Simulation summary

r²SCAN predicts that trigonal Mg6Ni3Zn2InSb3Te6 (P3m1) has a theoretical density of 5.86 g/cm³, a decomposition energy (negative if stable) of 87 meV atom⁻¹, a cohesive energy of 3.05 eV per atom and a total density of states (TDOS) at E_F of 0.16 per eV per atom.
PBEsol predicts that rhombohedral TiTaIr3Pt3 (R-3m) has a formation energy of -0.7 eV per atom.
r2SCAN+rVV10 gives the (001) surface of K7AsS2 (Pnma) (remark: from the mean of two faces 0.4 eV apart; about 0.5 eV less on a face of like energy) an electron affinity (semilocal DFT) of 1.31 eV and an E_vac − E_VBM (semilocal DFT) of 2.44 eV.
r²SCAN predicts that orthorhombic InAlO3 (Pnma) has a formation energy of -2.5 eV per atom.
r2SCANh predicts that tetragonal BaCd18Zn17Se36 (I-42m) has a theoretical energy gap of 1.9 eV.
HSE06 predicts that rhombohedral RbLaO2 (R-3m) has a theoretical minimum vertical gap between the valence and conduction bands of 4.86 eV and a theoretical band-gap energy (incl. SOC) of 4.76 eV.
r²SCAN predicts that BaTbCuTeS2 (Pnma) has a G of 33 GPa and an elastic modulus of 83 GPa.
r2SCAN with independent particles and HSE06's gap predicts that monoclinic AgHgVO4 (C2/c) (gap: HSE06, wavelength: 352, thickness: 500) has a spread in the absorption edge across light polarizations of 0.33 eV, an absorption coefficient at 352 nm of 8.04 per μm, a photovoltaic efficiency limit for an absorber thickness of 500 nm of 3.6 %, an IPA optical dielectric constant of 4.83 and a ν_d of 15.3.
r²SCAN gives tetragonal Ba3SrSn2RuO10 (P4/nmm) (remark: the magnetic order is undecided) a total magnetic moment per atom of 0.1 μB/atom.
r²SCAN predicts that rhombohedral Rb3SrIO6 (R3) has a G of 23 GPa and an elastic modulus of 60 GPa.
PBEsol gives orthorhombic NaZr8In4Al2N4 (Pmm2) a V/N of 19 A^3/atom.
r²SCAN predicts that tetragonal Ac4Al3CrO12 (P4/mmm) has a theoretical density of 8.76 g/cm³.
r2SCAN+rVV10 predicts that Ta49As6Se17 (Pm) has a particle elongation (Gibbs–Wulff construction) of 1, a Wulff shape flatness of 4.71, a relative area of the most exposed facet family in the Wulff construction of 71 %, a Wulff-shape surface energy Σγ_hkl A_hkl/ΣA_hkl of 0.80 J m-2, a formation energy of a 5-nanometer particle of -0.298 eV per atom and an equilibrium crystal shape (ECS) sphericity Ψ of 0.61.
r2SCAN+rVV10 predicts that Ba6RuTe2 (Fm-3m) has a total magnetic moment per atom of 0.0 μB/atom.
r2SCAN+rVV10 predicts that monoclinic RbAsS6 (Pc) has a V/N of 28 A^3/atom.
r2SCAN+rVV10 gives Zr6TaIn3C6Bi2 (P3m1) a total magnetic moment per atom of 0.0 μB/atom.
r²SCAN gives the (10-12) face of trigonal Co3Be2Al (P-3m1) (NSP calculation) a work function Φ of 4.9 eV.
r²SCAN predicts that tetragonal Zr4Co7Sn4 (I-42m) (elements: metals) (remark: another defect is cheaper) has a lowest antisite pair formation energy of 2.85 eV.
r²SCAN predicts that antiperovskite Ca3BiN has a total magnetic moment per atom of 0.0 μB/atom.
r²SCAN predicts that hexagonal VRu3Ir3 (P6_3/m) has a root mean square Fermi velocity of 4.47 10⁵ m/s, an a-axis plasma energy ħω_p of 4.38 eV, a b-axis plasma frequency of 4.38 eV and a plasma energy along the c direction of 4.22 eV.
r²SCAN predicts that NaNb4C3S2 (P-3m1) has a G of 108 GPa and an elastic modulus of 267 GPa.
the study of doping limits (r2SCAN+rVV10, against HSE06's band edges) predicts that Zn2TeSe (I-42d) has a p-type doping limit above the VBM of -0.47 eV, an n-type dopability limit below the conduction-band minimum (CBM) of 0.23 eV and a higher of the two doping limits, each measured into the gap from its band edge of 0.23 eV.
r²SCAN predicts that the (0001) face of trigonal Ni2Ga2Sb (P3m1) (NSP calculation) has a specific surface energy of 0.3 J m-2.
r²SCAN gives trigonal Ga2Al4O9 (P-3c1) a theoretical density of 4.88 g/cm³, a decomposition energy (negative if stable) of 14 meV atom⁻¹ and a cohesive energy of 5.91 eV per atom.